With r2SCAN meta-GGA, we obtain for Li2Pb in I4/mmm a total magnetic moment per atom of 0.00 μ_B/atom.
Calculations on Be3B2C4N4 in C2 with r²SCAN+rVV10 yield a total magnetic moment per atom of 0.00 μ_B/atom.
With DFT (PBEsol), we obtain for Th2AgSi3 in P-6m2 a total magnetic moment per atom of 0.00 μ_B/atom.
With r²SCAN+rVV10, we obtain for Sr2IrNbO6 in I4/m a total magnetic moment per atom of 0.00 μ_B/atom.
With r2SCAN meta-GGA, we obtain for BiF5 in I4/m a total magnetic moment per atom of 0.00 μ_B/atom.
With r²SCAN+rVV10, we obtain for RaSe in Cmcm a total magnetic moment per atom of 0.00 μ_B/atom.
With HSE06 hybrid DFT, we obtain for YGeSbO6 in P312 a total magnetic moment per atom of 0.00 μ_B/atom.
Calculations on La2SiCl2 in R-3m with r²SCAN+D4 yield a total magnetic moment per atom of 0.00 μ_B/atom.
With r2SCAN meta-GGA, we obtain for LiHg2GaS4 in I-42m a total magnetic moment per atom of 0.00 μ_B/atom.
Calculations on H8Si7O3F6 in P1 with r²SCAN+rVV10 yield a total magnetic moment per atom of 0.00 μ_B/atom.
With r2SCAN meta-GGA, we obtain for Ta2CP in P63/mmc a total magnetic moment per atom of 0.00 μ_B/atom.
With DFT (PBEsol), we obtain for CsCl-type CaHg in Pm-3m a total magnetic moment per atom of 0.00 μ_B/atom.
With r2SCAN meta-GGA, we obtain for Hf4Al3 in P6/mmm a total magnetic moment per atom of 0.00 μ_B/atom.
Calculations on LiBaAuBiP in P4/nmm with DFT (PBE) yield a total magnetic moment per atom of 0.00 μ_B/atom.
Calculations on Cu4UO5 in I4/m with r²SCAN+U (remark: the magnetic order is undecided) yield a total magnetic moment per atom of 0.00 μ_B/atom.
With r2SCAN meta-GGA, we obtain for Sc3Sb in Pm-3m a total magnetic moment per atom of 0.80 μ_B/atom.
Calculations on body-centered cubic silver orthophosphate with r²SCAN+rVV10 yield a total magnetic moment per atom of 0.00 μ_B/atom.
With r²SCAN+rVV10, we obtain for Sr3GaN3 in P63/m a total magnetic moment per atom of 0.00 μ_B/atom.
Calculations on LaNi4Zn in P-6m2 with r2SCAN meta-GGA yield a total magnetic moment per atom of 0.00 μ_B/atom.
Calculations on CaIrO3-type aluminum oxide with r2SCAN meta-GGA yield a total magnetic moment per atom of 0.00 μ_B/atom.
With r2SCAN meta-GGA, we obtain for LiBi(CO3)2 in Pmn21 a total magnetic moment per atom of 0.00 μ_B/atom.
Calculations on Sr2(BH4)I3 in P3m1 with r2SCAN meta-GGA yield a total magnetic moment per atom of 0.00 μ_B/atom.
With HSE06 hybrid DFT, we obtain for ZnPtUO6 in P312 a total magnetic moment per atom of 0.00 μ_B/atom.
With r²SCAN+rVV10, we obtain for calcium hexafluorozirconate in R-3 a total magnetic moment per atom of 0.00 μ_B/atom.